crystal & system & functional & remark & energy change on moving the solute from a substitutional site in bulk Mo to the segregation site [eV] \\
\hline
Pd at the symmetric Σ7 [-111] tilt grain boundary on the (321) plane in bcc Mo & Mo-site substitution at the loosest site, GB area per solute 0.93 nm² & DFT-r2SCAN & this method missed its lab check & -0.65 \\